PbSiP2 (I-42d, tetragonal) / r2SCAN (remark: doubtful: the gap is so narrow that the bands may be crossed or inverted) / computed band gap 0.1 eV
BeZnSeTe (Pmm2, orthorhombic) / HSE06 / computed band gap 2.3 eV
GaSc3N3As (P3m1, trigonal) / LDA / computed band gap 0.0 eV
TaW5Mo (Fmm2, orthorhombic), -1.5% biaxial strain parallel to (001) / HSE06 / computed band gap 0.0 eV
Zr2N2Te (Immm) / HSE06 / computed band gap 1.1 eV
TaW2S2Se4 (P3m1) / rev-vdW-DF2 / computed band gap 0.0 eV
CdV2S6 (C2/m, monoclinic), cell parameters taken from MnV2S6 / MS0 / computed band gap 0.0 eV
CaCdOS (P63mc, hexagonal), cell parameters taken from CaZnOS / HSE06 / computed band gap 3.3 eV
β-cristobalite-like CO2 / GAM / computed band gap 8.0 eV
CuAgBiF8 (Cm, monoclinic), -2.25% strain along [100], no Poisson relaxation / PBEsol / computed band gap 0.0 eV
GeSi2O6 (C222, orthorhombic) / PBE0@PBE / computed band gap 7.4 eV
ordered Cd0.25Zn0.75Se0.125S0.125Te0.75 (Cm, monoclinic) / PBEsol / computed band gap 0.8 eV